Computed values

the reaction MoO(HCl)(NH2)Cl3* → MoO(NH2)Cl3* + HCl* on Mo/N-terminated β-Mo2N(001); RPBE//rev-vdW-DF2 (remark: this method puts whole depositions too far uphill); surface reaction energy ΔE, each adsorbate in its own cell -2.63 eV
surface reaction cyclo[CH(CH3)CH2CH2CH2CH2](ads) → cyclo[C(CH3)CH2CH2CH2CH2](ads) + H(ads) on HfN(100) with mixed Hf/N termination; optB88-vdW//rev-vdW-DF2 (remark: not checked against measurements); surface reaction energy ΔE, each adsorbate in its own cell -0.31 eV
reaction TiO(CH3CH(CH3)O)* → Ti(CH3CH(CH3)O)* + O* on N/Ti-terminated TiN(100); r2SCAN+rVV10//rev-vdW-DF2 (remark: this method puts whole depositions too far uphill); surface reaction energy ΔE, each adsorbate in its own cell 2.33 eV
surface reaction of adsorbed MoF6 with adsorbed Si, giving adsorbed MoF5 and SiF, on the mixed Mo/Si-terminated (110) face of tetragonal MoSi2; r2SCAN+rVV10//rev-vdW-DF2 (remark: this method puts whole depositions too far uphill); surface reaction energy ΔE, each adsorbate in its own cell -1.74 eV
amorphous SiOₓ with x = 1.75 (modelled as Si40O70), reaction Si-Si + NH3 → Si-NH2 + H-Si of one molecule with one Si-Si bond, at one 2.37 Å bond picked for a low transition state, with the attacked Si bonded to 2 O and 2 Si, and the leaving Si to 3 O and 1 Si at angles of 103°, 112° and 117° to the bond; PBE0-D3(BJ) on r2SCAN+rVV10 geometries (remark: the same calculation in r2SCAN+rVV10 missed its lab check on reaction energies; the glass is a bond-switching model; other bonds change too); ΔE_rxn (vs. free molecule + empty glass, negative = favourable) -0.25 eV
the reaction CH3CH2I* → CH3CHI* + H* on Ir(111) precovered with 1.9 hfac per nm², 1.61 nm² cell, hfac: hexafluoroacetylacetonate; RPBE//rev-vdW-DF2 (remark: not checked against measurements); surface reaction energy ΔE, each adsorbate in its own cell 0.56 eV
F-terminated Si(100)-(2×1) (one F per dimer atom), etch step (*Si)2(*SiF)SiF → the surface without it + SiF2(g) (SiF2 leaving, with its neighbour's F; biaxially strained by +2%), 1.23 nm² cell; rev-vdW-DF2//r2SCAN+rVV10 (remark: not checked against measurements; for the first to leave a perfect terrace); reaction energy to the adsorbed final state, before desorption 4.24 eV
the reaction Al(CH3CH(CH2)CH3)Br* → AlBr* + CH3CH(CH2)CH3* on Al-terminated D023-ZrAl3(110); r2SCAN+rVV10//rev-vdW-DF2 (remark: this method puts whole depositions too far uphill); surface reaction energy ΔE, each adsorbate in its own cell 0.40 eV
CH2CH(CH2)NH2* → CH2CH(CH2)NH* + H* on the Al-terminated NiAl(100) surface; r2SCAN+rVV10//rev-vdW-DF2 (remark: not checked against measurements); surface reaction energy ΔE, each adsorbate in its own cell -0.89 eV
surface reaction HCOOH* → CHOH* + O* over Ru(0001) at a chd coverage of 1.9 per nm², 1.59 nm² cell, chd: 1,3-cyclohexadiene; optB88-vdW//rev-vdW-DF2 (remark: not checked against measurements; an adsorbed state may be short-lived); surface reaction energy ΔE, each adsorbate in its own cell -0.57 eV
a-InGaZnO4, reaction Ga-O + HCl → Ga-Cl + H-O of one molecule with one Ga-O bond, at one 1.87 Å bond picked for a low transition state, with the attacked Ga bonded to 5 O, and the leaving O to 2 Ga and 1 Zn at angles of 115° and 123° to the bond; r2SCAN on r2SCAN+rVV10 geometries (remark: the same calculation in r2SCAN+rVV10 missed its lab check on reaction energies; a learned potential made the glass; other bonds change too; the search is unsure in glasses with a metal; the molecule falls apart with no barrier; the attacked bond doesn't fully break; includes a lasting rearrangement of the glass); ΔE_rxn (vs. free molecule + empty glass, negative = favourable) -0.13 eV
the reaction CH3CH2I* → C2H5* + I* on Mo(110) precovered with 2.7 CH2CHCH2 per nm², 1.12 nm² cell; optB88-vdW//rev-vdW-DF2 (remark: not checked against measurements); surface reaction energy ΔE, each adsorbate in its own cell -1.97 eV
a-Hf2Si2O5N2, reaction Si-N + HCl → Si-Cl + H-N of one molecule with one Si-N bond, at one 1.72 Å bond picked as typical, with the attacked Si bonded to 2 O and 2 N, and the leaving N to 3 Si at angles of 109° and 128° to the bond; PBE0-D3(BJ) on r2SCAN+rVV10 geometries (remark: the same calculation in r2SCAN+rVV10 missed its lab check on reaction energies; a learned potential made the glass; other bonds change too; the search is unsure in glasses with a metal; the attacked bond doesn't fully break); ΔE_rxn (vs. free molecule + empty glass, negative = favourable) 0.60 eV
mono-F-terminated Ge(110), one F per top-layer Ge, etch step (*Ge)(*GeF)2GeF + F(g) → (*Ge)(*GeF)GeF2 + *GeF• (F• breaking the Ge-Ge chain bond), 1.36 nm² cell; RPBE//r2SCAN+rVV10 (remark: not checked against measurements); reaction energy relative to the separated reactants -2.17 eV
reaction TiCpCl3* + SiI3* → TiCpCl2* + SiClI3* on Si-terminated C49-TiSi2(021) (axes a < c < b); rev-vdW-DF2 (remark: this method puts whole depositions too far uphill; an adsorbed state has a lower form, perhaps behind a barrier; the surface itself rearranges; an adsorbate has partly split); surface reaction energy ΔE, each adsorbate in its own cell -0.23 eV
α-cristobalite SiO2(101) with 4.9 single silanols per nm², reaction O-Ta(NMe2)4* + OH → O-Ta(NMe2)3(OH)* + NMe2 (ligand's substitution by a radical; following O-H* + Ta(NMe2)5 → O-Ta(NMe2)4* + HNMe2; the grafted Ta is bonded to one O of the surface), 1.63 nm² cell; RPBE//r2SCAN+rVV10 (remark: not checked against measurements); ΔE_rxn from the separated reactants to the separated products -2.45 eV; reaction energy excluding product desorption (separated reactants to adsorbed products) -2.30 eV; ΔE_des of the gaseous product -0.15 eV
a-ZrO2, reaction Zr-O + H2S → Zr-SH + H-O of one molecule with one Zr-O bond, at one 2.13 Å bond picked as typical, with the attacked Zr bonded to 7 O, and the leaving O to 3 Zr at angles of 123° and 127° to the bond; r2SCAN+rVV10 (remark: this method missed its lab check on reaction energies; a learned potential made the glass; other bonds change too; the search is unsure in glasses with a metal; the molecule splits at another bond first; the attacked bond doesn't fully break); ΔE_rxn (vs. free molecule + empty glass, negative = favourable) 0.60 eV
the reaction Rh(C2H4)2(acac)* → Rh(C2H4)(acac)* + C2H4* on Rh(100), acac: acetylacetonate; rev-vdW-DF2 (remark: this method puts whole depositions too far uphill); surface reaction energy ΔE, each adsorbate in its own cell -0.91 eV
clean SrO-terminated (001) surface of tetragonal SrTiO3, etch step COF2(g) → COF (on 1 O and 2 Sr) + F (on 3 Sr and 1 Ti), with the surface's Ti-O, Sr-O and Sr-O parted (COF2 breaking its C-F bond), 1.21 nm² cell; RPBE//r2SCAN+rVV10 (remark: not checked against measurements); reaction energy relative to the separated reactants -3.43 eV
reaction SiH3Cl* → SiH3* + Cl* on Si-terminated PtSi(011) (axes b < a < c) precovered with 3.8 CH2CHCH2 per nm², 1.58 nm² cell; rev-vdW-DF2 (remark: not checked against measurements); surface reaction energy ΔE, each adsorbate in its own cell -0.72 eV
a-GeSe2, reaction Ge-Se + H2O → Ge-OH + H-Se of one molecule with one Ge-Se bond, at one 2.4 Å bond picked for a low product, with the attacked Ge bonded to 4 Se, and the leaving Se to 1 Se and 1 Ge at an angle of 108° to the bond; r2SCAN+rVV10 (remark: this method missed its lab check on reaction energies; a learned potential made the glass); ΔE_rxn (vs. free molecule + empty glass, negative = favourable) -0.27 eV
elementary step SiIOCH3(ad) → CH3O(ad) + SiI(ad) on HfSi(210) terminated by Si atoms (axis order b < c < a); optB88-vdW//rev-vdW-DF2 (remark: not checked against measurements); surface reaction energy ΔE, each adsorbate in its own cell 0.03 eV
the reaction AlH(CH3)* → AlH* + CH3* on Al-terminated Ni2Al3(10-11); optB88-vdW//rev-vdW-DF2 (remark: this method puts whole depositions too far uphill); surface reaction energy ΔE, each adsorbate in its own cell -0.17 eV
clean Si(001)-2×1, strained by +3.0% in its plane, reaction Sb (adatom) + Si (top layer) → Sb (top layer) + Si (adatom) (an adatom's exchange into the top layer), 2.51 nm² cell; HSE06-D3(BJ)//r2SCAN+rVV10 (remark: not checked against measurements; a bare dimer is flat rather than buckled in some state; a structure isn't fully relaxed; its electronic state is in doubt; on this stretched face a flat dimer may be lower); reaction energy -0.12 eV